La2RhSi3 [P6/mmm], Ge substituting for Si, 1 in 12 / DFT (LDA) / DOS within ~0.4 eV of E<sub>F</sub> 0.485 states/eV per atom
ZrNbMn<sub>4</sub> [F-43m, No. 216] / DFT-PBEsol / DOS within ~0.4 eV of E<sub>F</sub> 1.328 states/eV per atom / spin polarization near the Fermi level 12.50 % / maximum atom-resolved spin moment 0.767 Bohr magnetons
Pt<sub>4</sub>Ni<sub>3</sub>Al<sub>2</sub> [C2/m, No. 12], Au<sub>Pt</sub> (next to 4 Al, 4 Ni and 4 Pt), sublattice concentration 1/16 / r2SCAN+rVV10 / DOS within ~0.4 eV of E<sub>F</sub> 0.930 states/eV per atom
GaAl<sub>5</sub> [P-3m1, No. 164], neutral Al<sub>Ga</sub>, 24-site supercell / DFT-r2SCAN / DOS within ~0.4 eV of E<sub>F</sub> 0.378 states/eV per atom
NbVC [P3m1, No. 156], neutral Nb<sub>V</sub> (site 2 of 3), 36-site supercell / DFT-HSE06 / DOS within ~0.4 eV of E<sub>F</sub> 0.332 states/eV per atom
Sc<sub>4</sub>Cu<sub>2</sub>ZnAl [R-3m, No. 166] / DFT-PBEsol / DOS within ~0.4 eV of E<sub>F</sub> 0.890 states/eV per atom
GeSiC<sub>3</sub> [Cm, No. 8], neutral Si<sub>Ge</sub> (4-fold site), 30-site supercell / OFR2 / DOS within ~0.4 eV of E<sub>F</sub> 0.120 states/eV per atom
Ti<sub>6</sub>Rh<sub>7</sub>Al<sub>16</sub> [Fm-3m, No. 225], Zr<sub>Ti</sub>, sublattice concentration 1/6 / DFT-r2SCAN / DOS within ~0.4 eV of E<sub>F</sub> 0.525 states/eV per atom
V<sub>16</sub>SiC<sub>4</sub> [C2/m, No. 12], neutral v<sub>V</sub> (site 3 of 6), 42-site supercell / HSE12 / DOS within ~0.4 eV of E<sub>F</sub> 0.411 states/eV per atom
TiRhAl<sub>5</sub> [P4/mmm, No. 123], neutral V<sub>Rh</sub>, 28-site supercell / mBEEF / DOS within ~0.4 eV of E<sub>F</sub> 0.406 states/eV per atom
A15 Ta<sub>3</sub>Sn, Zn<sub>Ta</sub>, sublattice concentration 1/24 / optPBE-vdW / DOS within ~0.4 eV of E<sub>F</sub> 0.845 states/eV per atom
TaW4S8Se2 [Cm] / r2SCAN+D3(BJ)-ATM / DOS within ~0.4 eV of E<sub>F</sub> 0.223 states/eV per atom
RuPdSi<sub>4</sub> [R-3m, No. 166], Al<sub>Si</sub> (4-fold site), Al doping level: 6.25% / rMS-RPBEl / DOS within ~0.4 eV of E<sub>F</sub> 0.398 states/eV per atom
Co<sub>2</sub>B [I4/mcm, No. 140], Zr<sub>Co</sub>, sublattice concentration 1/16 / DFT-HSE06 / DOS within ~0.4 eV of E<sub>F</sub> 0.213 states/eV per atom / spin polarization near the Fermi level 20.00 % / net μ<sub>spin</sub> per cell 21 Bohr magnetons / maximum atom-resolved spin moment 1.855 Bohr magnetons
Sc<sub>2</sub>IrInO<sub>8</sub> [Cmmm, No. 65], neutral In<sub>Sc</sub>, 24-site supercell / DFT-HSE06 / DOS within ~0.4 eV of E<sub>F</sub> 0.098 states/eV per atom
HfAs [R3m], neutral Hf interstitial, 28-atom cell / DFT-HSE06 / DOS within ~0.4 eV of E<sub>F</sub> 0.333 states/eV per atom
CaFe<sub>2</sub>SiP [I4mm, No. 107], neutral V<sub>Ca</sub>, 25-site supercell / DFT-PBEsol / DOS within ~0.4 eV of E<sub>F</sub> 0.828 states/eV per atom / spin polarization near the Fermi level -3.24 % / net μ<sub>spin</sub> per cell 0.555 Bohr magnetons / maximum atom-resolved spin moment 0.073 Bohr magnetons
ScGe [Pnma], Pb substituting for Ge, 12.5% Pb / DFT-r2SCAN / DOS within ~0.4 eV of E<sub>F</sub> 0.475 states/eV per atom
YV<sub>6</sub>Sn<sub>6</sub> [P6/mmm, No. 191] / DFT-HSE06 / DOS within ~0.4 eV of E<sub>F</sub> 0.379 states/eV per atom
YRu2GeP [I4mm], neutral Ru vacancy, 25-atom cell / HSE12 / DOS within ~0.4 eV of E<sub>F</sub> 0.290 states/eV per atom
LuScNi<sub>2</sub>Ga<sub>4</sub> [Amm2, No. 38] / HISS / DOS within ~0.4 eV of E<sub>F</sub> 0.293 states/eV per atom / mixing energy relative to ScNiGa<sub>2</sub> and LuNiGa<sub>2</sub> in the Cmcm structure 3.940 meV per atom
Sr<sub>2</sub>AuAg<sub>3</sub>Al<sub>4</sub> [C222, No. 21], Sn<sub>Al</sub> (site 2 of 3), sublattice concentration 1/12 / r2SCAN+SOC / DOS within ~0.4 eV of E<sub>F</sub> 0.427 states/eV per atom
Ca<sub>2</sub>Pt<sub>3</sub>NiGe<sub>4</sub> [P-4m2, No. 115], neutral Ni<sub>Pt</sub> (5-fold site), 30-site supercell / DFT-HSE06 / DOS within ~0.4 eV of E<sub>F</sub> 0.376 states/eV per atom
NbPt<sub>3</sub> [I4/mmm, No. 139], Pd<sub>Pt</sub> (site 1 of 2), Pd doping level: 6.67% / vdW-DF3-opt2 / DOS within ~0.4 eV of E<sub>F</sub> 0.558 states/eV per atom
HfCoAl [P31m, No. 157], neutral Hf<sub>Co</sub> (9-fold site), 27-site supercell / HSE03 / DOS within ~0.4 eV of E<sub>F</sub> 0.490 states/eV per atom
La<sub>2</sub>Rh<sub>4</sub>AlGe<sub>3</sub> [P-4m2, No. 115] / DFT-HSE06 / DOS within ~0.4 eV of E<sub>F</sub> 0.509 states/eV per atom
Pt5Se9Te [P3m1], neutral Se vacancy (site 3 of 9), 45-atom cell / r2SCAN+D3(BJ) / DOS within ~0.4 eV of E<sub>F</sub> 0.240 states/eV per atom
Ni<sub>13</sub>Cu<sub>3</sub> [Amm2, No. 38] / DFT-r2SCAN / DOS within ~0.4 eV of E<sub>F</sub> 1.084 states/eV per atom / spin polarization near the Fermi level -71.68 % / maximum atom-resolved spin moment 0.789 Bohr magnetons
Ir<sub>6</sub>Cu<sub>6</sub>Al<sub>11</sub>Ga [Cm, No. 8], dopants far apart / SOGGA / DOS within ~0.4 eV of E<sub>F</sub> 0.100 states/eV per atom
Ca<sub>2</sub>Au<sub>2</sub>PSb [P3m1, No. 156], S<sub>Sb</sub>, sublattice concentration 1/9 / DFT-r2SCAN / DOS within ~0.4 eV of E<sub>F</sub> 0.278 states/eV per atom
CaY2Au2AgIn3 [Imm2] / r2SCAN+SOC / DOS within ~0.4 eV of E<sub>F</sub> 0.400 states/eV per atom
Nb<sub>5</sub>WC<sub>2</sub>N<sub>4</sub> [P3m1, No. 156] / optB88-vdW / DOS within ~0.4 eV of E<sub>F</sub> 0.297 states/eV per atom